* weberite-type NbLa3O7 (Pnma): HSE theoretical band gap 4.48 eV; vs experiment: NbLa3O7 (phase not stated): band gap 3.9 eV (powder)
* Nb4SiC3 MAX phase: r²SCAN volume 12.6 Å³/atom